Computed values

ordered Mg0.75Zn0.25Te (P-43m, cubic), (111) biaxial strain, ε = +2% by PBE0@PBE → calculated lowest direct band-gap energy E_dir 3.057 eV
W3MoS2Se6 (Pm, monoclinic), under uniaxial strain of +4.5% in the [010] direction by PBEsol+SOC → calculated lowest direct band-gap energy E_dir 0.962 eV